At the PBE0-D3(BJ)/SMD//B3LYP-D4 level, the aqueous Zr(OH)3-OZr(OH)3 + F⁻ reaction (Zr–O cleavage, ZrO2 cluster model) (6 additional explicit water molecules, 1 M etchant, pathway in which the metal first binds the incoming group) (remark: this method missed its lab check; includes the metal's uptake of water; the metal may hold too few waters; forms with a further bridge, which can be much lower, were left out) shows a Gibbs energy change ΔG for forming the prereaction complex from the separated reactants at 25 °C of -63.6 kJ mol⁻¹, a first transition-state free energy referenced to the reactants at infinite separation (zirconium–fluorine bond formation, 25 °C) of -23.2 kJ mol⁻¹, a Gibbs free energy of the intermediate (bond intact, new non-water ligand on the metal) relative to the separated reactants at 25 °C of -95.1 kJ mol⁻¹, a G_rel(TS2) at 25 °C (Zr–O bond rupture, isolated reactants = 0) of -48.4 kJ mol⁻¹ and a G(product complex) − G(separated reactants) at 25 °C of -77.6 kJ mol⁻¹.